Calculated properties

amorphous Ga-Zn oxide (Ga:Zn = 1:5), O atom (of a hydroxyl; neighbours Ga at 1.91 Å (which has 4 O), Zn at 2.02 Å (4 O), Zn at 2.21 Å (4 O); H at 1.015 Å; 1.01 Å from the defect) at interstitial H (charge -1; as a hydroxyl; nearest metals Zn at 2.2 Å, Ga at 2.3 Å, Zn at 2.5 Å, Zn at 2.6 Å and Zn at 2.7 Å) by HSE06 ΔSCF on r2SCAN geometries (remark: a learned potential made the glass; metals trap two of the electrons, and in HSE06 such forms are almost never as stable as charge +1; includes a lasting rearrangement of the glass; without the cell's charged background, about 0.2 eV higher per unit of positive charge) -> O 1s core-level shift (CLS) from the mean O binding energy in the pristine film 1.16 eV
SiO2/Si3N4 interface, O atom (bonded to 2 Si at 1.61 to 1.63 Å with an angle of 144°; 5.6 Å into the amorphous SiO2 from the interface) in a stack by r2SCAN ΔSCF on HSE06 geometries (remark: atoms' shifts narrowly missed their lab check; one small model of the interface) -> EB − ⟨EB⟩ for O 1s (average taken inside the amorphous SiO2) -0.02 eV
amorphous InGaZnO4 (a-InGaZnO4), O atom (neighbours Ga at 1.84 Å (which has 4 O), Zn at 1.86 Å (4 O), In at 2.21 Å (6 O); 2.34 Å from the defect) at an O vacancy holding one H (charge +1; as H on metal; the missing O was bonded to 1 In and 2 Ga; nearest metals Ga at 1.9 Å, Ga at 2.1 Å, In at 2.3 Å, Zn at 2.8 Å and Zn at 3.1 Å) by LAK ΔSCF on r2SCAN geometries (remark: not checked against measurements; a learned potential made the glass; includes a lasting rearrangement of the glass; without the cell's charged background, about 0.2 eV higher per unit of positive charge) -> O 1s core-level shift (CLS) from the mean O binding energy in the pristine film -0.03 eV
hydroxylated monoclinic HfO2(-111), with 2.3 terminal OH and 2.3 bridging OH per nm², O atom (in C5H9O2; bonded to C, and to Hf of the surface; one of 2 alike) of reacted tBuCOOH (split into C5H9O2 (on Hf) and H (on O)), coverage 0.76 per nm² by PBEsol ΔSCF on r2SCAN+rVV10 geometries (remark: not checked against measurements; other products may be lower) -> core-level O 1s binding-energy shift (relative to O bonded to C in gaseous tBuCOOH) -0.79 eV
ZrHfO4 (space group Pc), H_i–Ga_Hf pair, polar orthorhombic phase, Hf and Zr in alternate (001) planes, charge 0, atom: O with 1 H at 0.98 Å, 1 Ga at 2.04 Å, 1 Hf at 2.36 Å and 1 Zr at 2.38 Å, 1.0 Å from the defect by r2SCAN ΔSCF (remark: such values missed their lab check) -> O 1s BE shift referenced to the same crystallographic site in the pristine host 1.86 eV, O 1s core-level shift with respect to the site-averaged pristine bulk value 1.64 eV, initial-state component of the oxygen 1s XPS chemical shift, referenced to the same crystallographic site in the defect-free host 1.33 eV, final-state contribution to the O 1s core-level shift relative to the same site in the perfect crystal 0.53 eV
atomistic model 2 of SiO2 on the (001) surface of silicon, O atom (bonded to 2 Si at 1.61 to 1.62 Å with an angle of 136°; 2.1 Å from the defect's centre; 0.3 Å into the Si from the interface) at a regular Si-Si bond with added Cl (charge +1; 1.5 Å into the Si from the interface) in a stack by PBEsol ΔSCF on HSE06 geometries (remark: atoms' shifts narrowly missed their lab check; one small model of the interface; the named bond stays whole, and another breaks) -> O 1s BE shift vs. the same atom without the defect 0.53 eV, initial-state contribution to the O 1s core-level shift relative to the same atom without the defect 0.73 eV, final-state contribution to the O 1s core-level shift relative to the same atom without the defect -0.20 eV
a-HfO2-coated a-In3GaZn2O8, O atom (bonded to 4 Hf at 2.09 to 2.51 Å; 1.9 Å into the amorphous HfO2 from the interface) in a stack by PBEsol ΔSCF on HSE06 geometries (remark: atoms' shifts narrowly missed their lab check; one small model of the interface; includes this model's interface dipole) -> EB − ⟨EB⟩ for O 1s (average taken inside the amorphous In3GaZn2O8) -0.02 eV, O 1s BE shift due to initial-state effects, relative to the average BE inside the a-In3GaZn2O8 layer -0.16 eV, ΔBE(O 1s) from final-state screening (vs. a-In3GaZn2O8 interior average) 0.14 eV
SiO2 on Si0.5Ge0.5(001) strained to Si, O atom (bonded to 2 Si at 1.61 to 1.62 Å with an angle of 157°; 4.7 Å into the amorphous SiO2 from the interface) in a stack by r2SCAN ΔSCF on HSE06 geometries (remark: atoms' shifts narrowly missed their lab check; one small model of the interface; the alloy is an ordered stand-in) -> EB − ⟨EB⟩ for O 1s (average taken inside the amorphous SiO2) 0.16 eV
α-quartz SiO2 (space group P3221), F_i–As_Si pair, charge 0, atom: O with 1 Si at 1.65 Å and 1 As at 1.73 Å, 1.7 Å from the defect by HSE06 ΔSCF on r2SCAN geometries (remark: such values missed their lab check) -> O 1s core-level shift (CLS) referenced to the ideal bulk crystal 0.19 eV
amorphous In-Ga-Zn oxide (In:Ga:Zn = 10:1:1), O atom (neighbours In at 2.13 Å (which has 5 O), In at 2.15 Å (6 O), In at 2.19 Å (5 O), Zn at 2.24 Å (4 O)), defect-free, quenched sample 2 by LAK ΔSCF on r2SCAN geometries (remark: not checked against measurements; a learned potential made the glass) -> O 1s core-level shift (CLS) from the mean O binding energy in the pristine film 0.19 eV
amorphous In-Ga oxide (In:Ga = 3:1), O atom (neighbours Ga at 1.88 Å (which has 4 O), In at 2.06 Å (6 O), In at 2.10 Å (5 O)), defect-free, quenched sample 4 by LAK ΔSCF on r2SCAN geometries (remark: not checked against measurements; a learned potential made the glass) -> O 1s core-level shift (CLS) from the mean O binding energy in the pristine film 0.44 eV
bare (110)-oriented tantalum surface, O atom (in CO; bonded to C, and to 3 Ta of the surface) of the adsorbed product of the step Ru(dmbd)(CO)3 → Ru(dmbd)(CO)2* + CO* (dmbd = 2,3-dimethylbutadiene), surface coverage 0.81 nm⁻² by r2SCAN ΔSCF on r2SCAN+rVV10 geometries (remark: not checked against measurements; the product may have lower forms) -> ΔEB(O 1s) with Φ of the adsorbate-free surface added, referenced to the O site bonded to C in gaseous Ru(2,3-dimethylbutadiene)(CO)3 -2.01 eV, initial-state part of the O 1s shift (relative to O bonded to C in gaseous Ru(dmbd)(CO)3, after adding the adsorbate-free surface's work function) 1.04 eV, final-state (screening) part of the O 1s shift (relative to O bonded to C in gaseous Ru(dmbd)(CO)3, after adding the adsorbate-free surface's work function) -3.05 eV
rutile SnO2 (space group P42/mnm), Mg_Sn center, charge -2, atom: O with 2 Sn at 1.99 to 2.01 Å and 1 Mg at 2.09 Å, 2.1 Å from the defect by HSE06 ΔSCF on r2SCAN geometries (remark: such values missed their lab check) -> O 1s core-level shift (CLS) referenced to the ideal bulk crystal -1.54 eV
orthorhombic HfO2(100) slab supported on non-crystalline Al2O3, O atom (bonded to 2 Al at 1.67 to 1.68 Å with an angle of 159°; 2.4 Å into the amorphous Al2O3 from the interface) in a stack by HSE06 ΔSCF (remark: atoms' shifts narrowly missed their lab check; one small model of the interface; the band offset between the layers probably has the wrong sign) -> O 1s core-level shift relative to the mean binding energy inside orthorhombic HfO2 -0.45 eV
a-InGaZnO (In:Ga:Zn = 2:1:2), O atom (of those within 4 Å) whose 1s level changes most at interstitial H (charge -1) by LAK ΔSCF on r2SCAN geometries (remark: not checked against measurements; a learned potential made the glass; without the cell's charged background, about 0.2 eV higher per unit of positive charge; some sites aren't minima in HSE06; some sites include a lasting rearrangement of the glass; most sites probably have a lower form) -> mean O 1s binding energy of 16 sites minus that of all O atoms in the defect-free film -0.47 eV, XPS binding-energy shift of O 1s from the oxygen average in the defect-free film (lowest value among 16 sites) -0.86 eV, highest O 1s core-level shift among 16 sites, relative to the mean O 1s binding energy of the defect-free film 0.11 eV, O 1s core-level shift (CLS) averaged over the 3 sites with 3 In as bonded neighbours and referenced to the mean O binding energy in the defect-free film -0.66 eV, O 1s XPS binding-energy shift from the element's average in the defect-free film (mean over the 3 sites with a bonding environment of 1 In, 1 Ga and 1 Zn) -0.81 eV, O 1s core-level shift (CLS) from the mean O 1s binding energy of the defect-free film, averaged over the 3 sites with 1 In and 3 Zn nearest neighbours -0.47 eV
amorphous In-Ga oxide (In:Ga = 1:1), O atom (neighbours Ga at 1.86 Å (which has 5 O), In at 2.08 Å (5 O), In at 2.13 Å (6 O), In at 2.48 Å (6 O); 2.78 Å from the defect) at an O vacancy holding two H (charge 0; as two H on metals; the missing O was bonded to 1 In and 2 Ga; nearest metals Ga at 1.8 Å, In at 2.1 Å, Ga at 2.9 Å, Ga at 3.0 Å and Ga at 3.3 Å) by LAK ΔSCF on r2SCAN geometries (remark: not checked against measurements; a learned potential made the glass; includes a lasting rearrangement of the glass) -> O 1s core-level shift (CLS) from the mean O binding energy in the pristine film -0.37 eV